Calculated properties

* bare Cu2O(111) surface, Cl atom (bonded to Cu of the surface) of reacted SiHCl3 (split into Cl2HSi (on Cu and O) and Cl (on Cu)), 0.81 nm⁻² coverage: r2SCAN+rVV10 (remark: another termination may be more stable; the surface is metastable, as it has a lower form; includes a rearrangement of the slab; other products may be lower) bond length Cl-Cu (to the surface) 2.10 Å, height above the adsorbate-free surface's top heavy atom 1.3 Å